Simulation summary

| compound | space group | functional | remark | result |
|---|---|---|---|---|
| LiCu2VSe4 | P-42m | DFT (PBEsol) | doubtful | me* 2.40 m_e |
| ZrNbSi2As2 | P4mm | PET-OMat-S (machine-learned potential) | - | min. optical phonon freq. at Γ (imag. as negative) 100.5 cm-1 |